First-principles data

[DFT (r2SCAN)] CoSi₂ in Fm-3m, No. 225, freestanding 0.71-nm-thick (100)-oriented thin film, 5 atomic layers, both faces Si-terminated, with 7.1 H atoms/nm² adsorbed in an ordered layer on the top face (remark: not checked against measurements): adsorption energy per H atom (against ½ H2, negative if bound, without zero-point energy) = -0.64 eV
[PBEsol ΔSCF on r²SCAN+rVV10 geometries] amorphous SiO₂ with a surface Si-CH₃ density of 4.1 nm⁻², C atom (bonded to 3 H and C; one of 3 alike) of intact adsorbed AlEt3, coverage 0.69 per nm² (remark: its lab check passed, but had no case like this; one small patch, and a learned potential made the glass; at best metastable, as a reacted form is lower): core-level C 1s binding energy (from the vacuum level of the adsorbate-free surface, calibrated to one measured line) = 288.81 eV
[DFT (r2SCAN)] C in Fd-3m, in shear on (111) along [1-10], other stresses relaxed: true shear stress (at 21% shear strain) = 94.4 GPa, true shear stress (at 24.5% shear strain) = 102.9 GPa, true shear stress (at 28% shear strain) = 108.4 GPa, true shear stress (at 29% shear strain) = 108.8 GPa, true shear stress (at 29.8% shear strain) = 108.8 GPa, true shear stress (at 30.6% shear strain) = 106.9 GPa
[PBEsol at r²SCAN's lattice] beta-Si₃N₄, Si vacancy next to interstitial H, charge -3, Cs symmetry: bond length H-N (at the defect) = 1.046 Å, distance H···N (to the nearest acceptor that the defect's H faces) = 2.141 Å
[rev-vdW-DF2] surface reaction CH₃CNCH₃_ads → CH₃NCCH₂_ads + H_ads on NiAl(110), Al/Ni termination (remark: this method missed its lab check): activation barrier from the adsorbed reactant = 1.03 eV
[r²SCAN with semicore states] amorphous indium gallium zinc oxide with an atomic ratio of In:Ga:Zn = 10:1:1, O atom (bonded to 4 In at 2.15 to 2.42 Å), defect-free, quenched sample 3 (remark: such values missed their lab check; a learned potential made the glass): quadrupole coupling C_Q of ¹⁷O = 2.99 MHz
[harmonic transition-state theory on rev-vdW-DF2] conversion of adsorbed Si₂Cl₆ to 2 SiCl₃ adsorbates on the (210) surface of TiSi (Si-terminated, axis order b < c < a) (remark: this method missed its lab check on barriers; DFT didn't follow the whole path): log10 of the forward rate constant in s⁻¹ (200 °C) = 8.9, log10 of the forward rate constant in s⁻¹ (300 °C) = 9.6, log10 of the forward rate constant in s⁻¹ (400 °C) = 10.1, log10 of the backward rate constant in s⁻¹ (300 °C, per site at unit coverages) = -10.5, log10 of the reaction probability per collision from the gas (300 °C) = -0.1
[transition-state theory on CCSD(T)//PBE0-D3(BJ)] gas-phase reaction Ti(NMe2)4 + H2 → TiH(NMe2)3 + HNMe2 (remark: not checked against measurements): log10 of the rate per molecule in s⁻¹ under 100 Pa of the co-reactant (200 °C) = -9.1, log10 of the rate per molecule in s⁻¹ under 100 Pa of the co-reactant (300 °C) = -6.9, log10 of the rate per molecule in s⁻¹ under 100 Pa of the co-reactant (400 °C) = -5.4
[DFT (PBEsol)] Ru in P6₃/mmc, No. 194, step edge parallel to [-12-10] between (10-10) terraces, unreconstructed, terrace ending in a close pair of planes, one layer high, from the vicinal (40-41) surface with terraces 16.9 Å wide, second lowest-energy edge termination in PBEsol, whose least coordinated atom is Ru with 6 neighbours, for the Ru atom with 11 neighbours within 3.15 Å: outward displacement from the bulk site (normal to the vicinal surface) = -0.01 Å, mean change in its bond lengths from the bulk = -1.4 %, centre of its occupied d states (relative to the Fermi level) = -3.40 eV
[DFT (PBEsol)] a 4-atom Cu cluster on bare bixbyite In2O3(111), unreacted with the surface (remark: the same calculation in r2SCAN+rVV10 missed its lab check): energy of the heaped or upright form less the flat-lying form = -0.28 eV
[DFT (r2SCAN)] rutile GeO₂ in P4₂/mnm, No. 136, O-site N next to an O vacancy, charge -1: Bader charge of O (one atom 2.6 Å from the defect's centre) = -1.28 e, Bader charge of O (one atom 2.7 Å from the defect's centre) = -1.30 e, Bader charge of Ge (one atom 2.7 Å from the defect's centre) = 2.51 e, Bader charge of O (one atom 2.9 Å from the defect's centre) = -1.28 e, Bader charge of Ge (one atom 2.9 Å from the defect's centre) = 1.94 e, Bader charge of O (one atom 3.3 Å from the defect's centre) = -1.29 e
[scalar-relativistic Hartree-Fock] isolated neutral Ba–Bi atom pair, lowest electronic state found, head-on collision, by centre-of-mass energy (remark: not checked against measurements; lacks spin-orbit coupling, which matters here): distance of closest approach (at 1 eV) = 2.711 Å, distance of closest approach (at 3 eV) = 2.430 Å, distance of closest approach (at 10 eV) = 2.077 Å, distance of closest approach (at 30 eV) = 1.738 Å, distance of closest approach (at 100 eV) = 1.377 Å